Simulation summary

optPBE-vdW gives a neutral missing Ni atom in rhombohedral barium nickel germanide (Ba₂NiGe) [R3m, no. 160] (simulation box of 28 atoms) a DOS near EF (about ±0.4 eV) of 0.882 states/eV per atom.

rev-vdW-DF2 gives neutral N in an interstitial position in triclinic Sc₆SbAs₃S₂ [P1̄, no. 2] (simulation box of 36 atoms) a DOS near EF (about ±0.4 eV) of 0.324 states/eV per atom.

vdW-DF-cx gives a Pt atom occupying an Au lattice site in cubic Nb₆RhAu intermetallic [Pm3̄, no. 200] (1-in-4 replacement) a DOS near EF (about ±0.4 eV) of 1.042 states/eV per atom.

rev-vdW-DF2 predicts that Ta3ReSe8 [Imm2] has a DOS near EF (about ±0.4 eV) of 0.385 states/eV per atom.

r2SCAN meta-GGA predicts that a Sc atom occupying a Ta lattice site in tetragonal TaVMo₆ intermetallic [P4/mmm, no. 123] (1-in-4 replacement) has a DOS near EF (about ±0.4 eV) of 0.561 states/eV per atom.

SOGGA predicts that an Ag atom occupying a Cu lattice site in orthorhombic RhCu₂Al₄ intermetallic [Cmmm, no. 65] (1-in-8 replacement) has a DOS near EF (about ±0.4 eV) of 0.236 states/eV per atom.

r2SCAN meta-GGA predicts that a Sn atom occupying a Zr lattice site (next to 2 N and 2 O) in monoclinic Zr₈N₃O₂ [C2/m, no. 12] (1-in-16 replacement) has a DOS near EF (about ±0.4 eV) of 0.436 states/eV per atom.

r2SCAN meta-GGA gives orthorhombic zirconium titanium tungsten silicide (ZrTiWSi₂) [Cmmm, no. 65] a DOS near EF (about ±0.4 eV) of 0.386 states/eV per atom, a polycrystalline shear modulus in the Voigt-Reuss-Hill approximation of 117.5 GPa, an isotropic Young's modulus in the Voigt–Reuss–Hill (VRH) scheme of 290.6 GPa, an alloy formation enthalpy from the P4/mbm parent compounds Ti₂WSi₂ and Zr₂WSi₂ of 26.40 meV per atom, a Poisson's ratio (Voigt–Reuss–Hill average) of 0.236 and a polycrystalline longitudinal sound velocity of 6.559 km/s.

r2SCAN meta-GGA predicts that N substituting for O in LaCr4Cu3O12 [Im-3] (1 in 24) (remark: doubtful) has a DOS near EF (about ±0.4 eV) of 0.309 states/eV per atom, an electron spin polarization in an energy window around EF of 65.53 %, a total magnetic moment per cell of 13 Bohr magnetons and a highest spin moment of any atom of 2.049 Bohr magnetons.

DFT (PBEsol) predicts that neutral Lu on the Ag site in monoclinic LuAg₄ intermetallic [C2/m, no. 12] (simulation box of 30 atoms) has a DOS near EF (about ±0.4 eV) of 0.318 states/eV per atom.

r²SCAN+SOC gives neutral Ti on the W site (site 1 of 2) in trigonal titanium tungsten nitride (TiWN₂) [P3m1, no. 156] (simulation box of 32 atoms) a DOS near EF (about ±0.4 eV) of 0.529 states/eV per atom.

HSE06 hybrid DFT gives a C atom occupying a B lattice site (next to 4 Ru) in tetragonal calcium ruthenium cobalt boride (Ca₂Ru₃CoB₄) [P4̄m2, no. 115] (1-in-16 replacement) a DOS near EF (about ±0.4 eV) of 0.240 states/eV per atom.

r2SCAN meta-GGA gives tetragonal Ca₂MgZn₄Al₃ intermetallic [P4̄m2, no. 115] a DOS near EF (about ±0.4 eV) of 0.406 states/eV per atom.

DFT (PBEsol) gives a neutral missing Y atom in tetragonal MgY₂In₉ intermetallic [P4/mmm, no. 123] (simulation box of 24 atoms) a DOS near EF (about ±0.4 eV) of 0.463 states/eV per atom.

DFT (PBEsol) predicts that cubic yttrium lead carbide (Y₃PbC) [Pm3̄m, no. 221] has a DOS near EF (about ±0.4 eV) of 0.439 states/eV per atom, a polycrystalline shear modulus in the Voigt-Reuss-Hill approximation of 63.96 GPa, an isotropic Young's modulus in the Voigt–Reuss–Hill (VRH) scheme of 153.2 GPa, an elastic modulus C11 of 185.1 GPa, an elastic modulus C12 of 34.18 GPa and an elastic modulus C44 of 57.26 GPa.

optB88-vdW gives orthorhombic ordered W₀.₅Mo₀.₅Te₂ [Pmn2₁, no. 31] a DOS near EF (about ±0.4 eV) of 0.299 states/eV per atom.

HSEsol predicts that a Mn atom occupying a Ru lattice site in tetragonal Ti₃Ru₂Fe intermetallic [P4/mmm, no. 123] (dopant: Mn, 25%) (remark: doubtful: the average over energy may be far from the value at the Fermi level itself, and can even change the other way) has a DOS near EF (about ±0.4 eV) of 0.181 states/eV per atom.

DFT-LDA gives a C atom occupying a B lattice site (site 2 of 6) in monoclinic sodium boride (Na₃B₂₀) [P2/m, no. 10] (1-in-40 replacement) a DOS near EF (about ±0.4 eV) of 0.047 states/eV per atom.

LAK gives cubic potassium osmium bromide (K₂OsBr₆) [Fm3̄m, no. 225] a DOS near EF (about ±0.4 eV) of 0.406 states/eV per atom, an electron spin polarization in an energy window around EF of -99.99 % and a highest spin moment of any atom of 1.663 Bohr magnetons.

MS0 gives Zr5In3 [P63/mcm] a DOS near EF (about ±0.4 eV) of 1.001 states/eV per atom.

r2SCAN meta-GGA gives a neutral missing Sb atom (site 2 of 2) in tetragonal La₈Sb₅Te [I4̄, no. 82] (simulation box of 28 atoms) a DOS near EF (about ±0.4 eV) of 0.992 states/eV per atom.

SG4 predicts that a neutral Al vacancy (site 5 of 5) in Ni2Al9 [P21/c] (44-atom cell) has a DOS near EF (about ±0.4 eV) of 0.319 states/eV per atom.

HISS gives monoclinic Cu₄AuSn intermetallic [C2, no. 5] a DOS near EF (about ±0.4 eV) of 0.204 states/eV per atom.

r²SCAN+SOC predicts that a Ga atom occupying a Ta lattice site in hexagonal Ta₂N [P3̄1m, no. 162] (dopant: Ga, 16.7%) has a DOS near EF (about ±0.4 eV) of 0.320 states/eV per atom.